Computed values

When a neutral Mn-on-Ca antisite in a sheet of Ca2MnBr6 (27-atom cell, from the pure elements) is calculated with DFT-HSE06, the E_f is 2.78 eV.
When the (010) K₂PtSb₂ surface in Cmcm (14.5 Å film) is calculated with DFT-HSE06, the E_surf is 0.19 J m-2.
We ran MS1 on a bromine-on-selenium substitution (Br_Se) in a sheet of Sn₂Te₂Se (1 in 7) (remark: doubtful: it includes the strain energy of another functional's geometry) and found that its substitution energy is -0.17 eV.
When a phosphorus-on-selenium substitution (P_Se) in Ag₃NO₃Se in R3c (1 in 4) is calculated with DFT (LDA) (remark: doubtful), the cell spin magnetic moment is 0.000 μ_B and the maximum spin magnetic moment on a single atom is 0.000 μ_B.
We ran DFT-HSE06 on the (010) LaRh₆In₅ surface in Cmmm (13.6 Å film) (remark: doubtful: it includes the strain energy of another functional's geometry) and found that its E_surf is 1.39 J m-2.
When an antimony-on-selenium substitution (Sb_Se) (next to 3 Cr and 1 Mn) in AgCr₄MnSe₈ in I4̄m2 (1 in 16) is calculated with HISS, the cell spin magnetic moment is 31.98 μ_B and the maximum spin magnetic moment on a single atom is 4.515 μ_B.
When neutral aluminum on the rhodium site (Al_Rh) in RhCu₂Al₃ in P3̄m1 (36-atom cell, from the pure elements) is calculated with DFT-r2SCAN (remark: doubtful), the E_f is 3.10 eV.
When NaLiB₁₂C₂ in Pm is calculated with DFT-PBEsol, the average volume per atom is 7.7 Å³/atom.